Simulation summary

| Formula | Case | Functional | Remark | Equilibrium charge state with EF = E_VBM of GaN [e] | q(EF = E_CBM), GaN [e] |
|---|---|---|---|---|---|
| an N dangling bond (backed by three Ga) with added F near the interface of Al2O3 on GaN(0001) | 1.3 Å into the GaN from interface 2, the N face, (000-1), of GaN against Al2O3 | TASK | one site in one model; shallow levels aren't counted; a lower structure may be missing; the passivant doesn't stay bonded at the defect; the defect moves or rebonds away from this site | 0.00 | -2 |
| Ga dangling bond (backed by three N) with added O near the interface of SiO2 on the polar faces of GaN | 0.6 Å from the SiO₂/Ga-face GaN(0001) interface (interface 1), on the GaN side | HSE | one site in one model; shallow levels aren't counted; a lower structure may be missing; the passivant also bonds to other atoms; a nearby site is lower; a lower state of another sort isn't counted | 1 | -1 |
| three-Ga-backed N dangling-bond trap near the Al₂SiO₅-on-GaN(0001) interface | 1.2 Å from the Al₂SiO₅/N-face GaN(0001̄) interface (interface 2), on the GaN side | HISS | one site in one model; shallow levels aren't counted | 0.00 | -1 |
| an N vacancy near the interface of Si3N4 on the polar faces of GaN | 1.5 Å into the amorphous Si3N4 from interface 1, the Ga face, (0001), of GaN against Si3N4, at a site bonded to 1 Ga + 2 Si | TASK | one site in one model; shallow levels aren't counted; the defect moves or rebonds away from this site | 1 | -1 |
| interstitial H near the interface of pseudomorphic Al0.25Ga0.75N on GaN(0001) | 5.2 Å into the Al0.25Ga0.75N from interface 2, the N face, (000-1), of GaN against Al0.25Ga0.75N, bonded to 1 Ga + 1 N at charge +1, bonded to 3 Ga at charge -1 | r²SCAN | one site in one model; shallow levels aren't counted | 1 | -1 |